Simulation summary

[PBEsol + Boltzmann transport with a constant mean free path] hexagonal B2Re (space group P63/mmc), r2SCAN-optimized geometry (remark: the same calculation in r2SCAN missed its lab check; the mean Hall coefficient's sign depends on the scattering that is assumed; so anisotropic that a polycrystal's value can lie far from the mean): ordinary weak-field Hall coefficient at 295 K (negative if electron-like) (field along a) = 1.74 ×10⁻¹⁰ m³/C, ordinary weak-field Hall coefficient at 295 K (negative if electron-like) (field along c) = -1.87 ×10⁻¹⁰ m³/C, ordinary weak-field Hall coefficient at 295 K (negative if electron-like) (averaged over directions) = 0.534 ×10⁻¹⁰ m³/C
[PBEsol + Boltzmann transport with a constant mean free path] CdZr (space group P4/nmm), r2SCAN-optimized geometry (remark: the same calculation in r2SCAN missed its lab check; a component's sign depends on the scattering that is assumed): ordinary weak-field Hall coefficient at 295 K (negative if electron-like) (field along a) = 3.69 ×10⁻¹⁰ m³/C, ordinary weak-field Hall coefficient at 295 K (negative if electron-like) (field along c) = 0.135 ×10⁻¹⁰ m³/C, ordinary weak-field Hall coefficient at 295 K (negative if electron-like) (averaged over directions) = 2.50 ×10⁻¹⁰ m³/C